Computed values

compound  case  method  remark  difference in vacuum energy level, positively poled face minus negatively poled face [eV]
unsupported 6-cation-layer (101) slab cleaved from ferroelectric o-Hf0.5Zr0.5O2 (Pca21)  polar axis c, Hf and Zr in alternate planes, bare  PBEsol on r²SCAN+rVV10 geometries  not checked against measurements; it may have no barrier to the lower form; only metastable  -0.80
wurtzite GaN (0001) slab model (space group P63mc, 6 cation layers, no substrate)  2×2 cell, with 2 × (F⁻ added on the positive face and H⁺ added on the negative face) per 35 Å² cell  r²SCAN on r²SCAN+rVV10 geometries  not checked against measurements; unsure, as the film's gap is nearly or fully closed in r2SCAN+rVV10; sensitive to the arrangement of H  -0.89